{"formula": "TaCo2Cu", "sg": "P4/mmm", "xc": "r2SCAN + spin-orbit coupling", "cobalt orbital moment m_orb for S ∥ c [μ_B]": 0.030, "orbital magnetic moment of cobalt with spins along the a axis [μ_B]": 0.029}
{"formula": "film of rhombohedral Bi₂Te₂S(0001) on rhombohedral Zn₂SiO₄(213̄1)", "xc": "r2SCAN+rVV10 with HSE06 band edges", "remark": "this method missed its lab check", "conduction band step from Zn₂SiO₄ to Bi₂Te₂S [eV]": -2.79}